HSEsol predicts that MgCd5 [P-62m] has a volume per atom of 20.8 A^3/atom.